{"compound": "zinc-blende gallium arsenide", "system": "Be at the Ga position adjacent to N at the As position (Be(Ga)–N(As)), charge -1, C3v symmetry, local vibrational mode: the 2nd highest of 4, shared by the defect's N and Be, 2-fold degenerate", "method": "r2SCAN meta-GGA", "kinetic energy distribution (KED) fraction for the N atom in the defect": 0.75, "kinetic energy distribution (KED) fraction for the Be atom in the defect": 0.22}
{"compound": "(101) face of α-cristobalite SiO2 carrying 4.9 NH2 per nm²", "system": "etch step (*O)2Si(OH)2 + H2O(g) + H2O(g) → (*O)Si(OH)3 + *OH + H2O(g) (H2O breaking the Si-O back bond, with a second H2O as the proton's relay; once the site has reacted with 1 H2O), 1.63 nm² cell", "method": "rev-vdW-DF2//r2SCAN+rVV10", "remark": "not checked against measurements; the surface is metastable, as it has a lower form", "simultaneous adsorption energy of both reactant molecules (below zero when bound) [eV]": -1.06, "net energy change from isolated reactants to isolated products [eV]": 0.17, "energy of the separated products relative to the separated reactants for the best site found [eV]": -0.28, "reaction energy from separated reactants to adsorbed products [eV]": -0.55}
{"compound": "clean (100) facet of the cubic polymorph of TaN (distorted structure)", "system": "surface Ta atom (bonded to 4 N, and to N of the adsorbate; 0.5 Å below the adsorbate-free surface's top heavy atom) beside intact adsorbed W(NtBu)2(NMe2)2, coverage 0.65 per nm²", "method": "r2SCAN ΔSCF on r2SCAN+rVV10 geometries", "remark": "its lab check passed, but had no case like this; the thin slab distorts; the surface is metastable, as it has a lower form; the slab is probably too thin, so it may be 0.4 eV off; at best metastable, as a reacted form is lower; a bond of the surface opens", "Ta 4f7/2 core-level shift with respect to the substrate line [eV]": -0.53, "initial-state contribution to the Ta 4f7/2 core-level shift relative to the substrate peak [eV]": -0.76, "Ta 4f7/2 XPS shift due to final-state effects, measured from the substrate's own peak [eV]": 0.23}
{"compound": "the reaction BHF* → BF* + H* on Ir(100)", "method": "rev-vdW-DF2", "remark": "not checked against measurements", "surface reaction energy ΔE, each adsorbate in its own cell [eV]": -1.71}